According to r2SCAN+rVV10, a film of TiO2(101) (I41/amd) on ZrS3(001) (P21/m) has a work of separation (WoS) of 0.29 J/m2, a shortest film–substrate distance of 3.08 angstrom and an interface dipole barrier of 0.28 eV.